According to rev-vdW-DF2, Ni2P2S3Se3 (R3, rhombohedral) has a formation energy of -0.23 eV/atom.
At the PBE+U level, LiAg2CrO3 (P42/mnm, tetragonal) shows a formation energy of -1.15 eV/atom.
According to PET-OMAD-S (machine-learned potential), In2PAs (Ima2, orthorhombic) has a formation energy of -0.20 eV/atom.
According to PBEsol, BaPb2Sb2 (Cmc21, orthorhombic) has a formation energy of -0.38 eV/atom.
At the MACE-MPA-0 (machine-learned potential) level, WSSe (R3m, rhombohedral) (remark: doubtful: it includes the strain energy of another functional's geometry) shows a formation energy of -0.65 eV/atom.
At the PBEsol level, TiNbV2N4 (P3m1) shows a formation energy of -1.33 eV/atom.
According to LAK, Pb2MgMoO6 (I4/m, tetragonal) (remark: doubtful: it includes the strain energy of another functional's geometry) has a formation energy of -2.09 eV/atom.
At the PBEsol level, BeSnAs2 (R3m, rhombohedral) shows a formation energy of -0.09 eV/atom.
According to revTPSS, Sr2TiNbO6 (P4/mmm, tetragonal) (remark: doubtful: it includes the strain energy of another functional's geometry) has a formation energy of -2.97 eV/atom.
In the lab, Na3Sb (P63/mmc) shows a formation enthalpy of -219.5 kJ/mol (298 K). According to r²SCAN, Na3Sb (Pmm2, orthorhombic) (remark: doubtful: it includes the strain energy of another functional's geometry) has a formation energy of -0.30 eV/atom.
At the r²SCAN level, Mg2ScTaO6 (P4/mmm, tetragonal) shows a formation energy of -2.72 eV/atom.
According to SevenNet-0 (machine-learned potential), LaCoMnSi2 (I-4m2, tetragonal) has a formation energy of -0.66 eV/atom.
At the MACE-MPA-0 (machine-learned potential) level, Mg4As2Se (P-6m2) shows a formation energy of -0.62 eV/atom.
According to MACE-MPA-0 (machine-learned potential), NbZrGe2O8 (P-4m2) has a formation energy of -2.27 eV/atom.
At the LDA level, ScGe3B3 (R3m, rhombohedral) (remark: doubtful: it includes the strain energy of another functional's geometry) shows a formation energy of 0.47 eV/atom.
At the PET-MAD-S 1.6 (machine-learned potential) level, PbSn2Se3 (P-3m1, trigonal) shows a formation energy of -0.51 eV/atom.
According to LDA, Cu2Hg2N (P4/mmm) (remark: doubtful: it relaxed to a cell whose proportions differ from the given one's by over 8%) has a formation energy of 0.31 eV/atom.
According to MACE-MPA-0 (machine-learned potential), Na2YAgBr6 (Fm-3m, cubic) has a formation energy of -1.46 eV/atom.
According to LDA, Ge2NBr (Pmn21, orthorhombic) has a formation energy of -0.30 eV/atom.
At the MACE-MPA-0 (machine-learned potential) level, Nb3CP2 (P-3m1) shows a formation energy of -0.61 eV/atom.
At the WC level, La2YLuO6 (P3m1, trigonal) (remark: doubtful: it includes the strain energy of another functional's geometry) shows a formation energy of -3.50 eV/atom.
At the PET-OMat-S (machine-learned potential) level, Rb2Bi3 (Fmmm, orthorhombic) shows a formation energy of -0.27 eV/atom.
According to PBEsol, TaSiGe2 (P-4m2, tetragonal) has a formation energy of 0.69 eV/atom.
At the SCAN level, Sc5In2N7 (C2/m, monoclinic) (remark: doubtful: it includes the strain energy of another functional's geometry) shows a formation energy of -1.54 eV/atom.
At the PBEsol level, GaAl2 (P-3m1, trigonal) shows a formation energy of 0.01 eV/atom.
According to PBEsol, Co2AgCu2 (R-3m, rhombohedral) has a formation energy of 0.17 eV/atom.
According to r²SCAN, K8Te3Se (Pm-3m, cubic) (remark: doubtful: it includes the strain energy of another functional's geometry) has a formation energy of -1.23 eV/atom.
According to PBEsol, InAlPAs (Pmm2, orthorhombic) has a formation energy of -0.34 eV/atom.
At the PBE level, PdNiSi2 (Pmm2, orthorhombic) (remark: doubtful: it includes the strain energy of another functional's geometry) shows a formation energy of -0.42 eV/atom.
According to MACE-MPA-0 (machine-learned potential), Nb2ZrN3 (P-3m1, trigonal) has a formation energy of -1.30 eV/atom.
At the r²SCAN+rVV10 level, W2Mo2S3Se5 (Pm, monoclinic) (remark: doubtful: it includes the strain energy of another functional's geometry) shows a formation energy of -0.80 eV/atom.
According to r²SCAN, Li3Te4VO12 (P1, triclinic) (remark: doubtful: it includes the strain energy of another functional's geometry) has a formation energy of -1.62 eV/atom.